First-principles data

Compound & Space group & System & Theory & Remark & Result \\
\hline
H-transfer step from adsorbed CH₃C(C)O to the Mo(110) surface, CH₃C(C)O* → CH₂C(C)O* + H* & - & - & harmonic transition-state theory on r²SCAN+rVV10//rev-vdW-DF2 & the same calculation in rev-vdW-DF2 missed its lab check on barriers & lg(k_fwd/s⁻¹) at 200 °C 8.1; lg(k_fwd/s⁻¹) at 300 °C 8.9; lg(k_fwd/s⁻¹) at 400 °C 9.4; log10 of the site-normalized backward rate constant in s⁻¹ at unit coverages, 300 °C 5.6 \\
polar o-HfO₂ with 3.12% of the cations replaced by Ba and 1.56% of the O sites left vacant as compensation & - & uniform switching with polar-spacer interchange, (001) film, ε_biax = -3%, one quasirandom Hf₃₁BaO₆₃ cell & r²SCAN+rVV10 & not checked against measurements & ferroelectric switching barrier 110.3 meV per formula unit; energy of the polarization-reversed state with respect to the starting state, for a fixed dopant arrangement 45.8 meV per formula unit; half the switched polarization along c 58.9 μC/cm2 \\
ZrBe5 & P6/mmm & r2SCAN structure & PBEsol + Boltzmann transport with a constant mean free path & the same calculation in r2SCAN missed its lab check & ordinary R_H (B ∥ a, B → 0, 295 K) 7.37 ×10⁻¹⁰ m³/C; initial slope dρ_H/dB of the ordinary Hall resistivity at 295 K for B ∥ c (negative if electron-like) 8.90 ×10⁻¹⁰ m³/C; ordinary Hall effect (OHE) coefficient averaged over orientations at 295 K (weak field, negative for electrons) 7.88 ×10⁻¹⁰ m³/C \\
monoclinic HfO₂ & P2₁/c, no. 14 & Mo substituting for Hf, charge -1, spin 3/2, about C1 symmetry, nucleus: Mo with 6 O at 2.02 to 2.24 Å, part of the defect and with the most spin & PBEsol on HSE06 geometries & transition-metal guests' couplings missed their lab check; the orbital term is left out, and may be large & isotropic ⁹⁵Mo hyperfine coupling a 63.0 MHz; axial ⁹⁵Mo hyperfine coupling b (A∥ = a + 2b) -2.35 MHz \\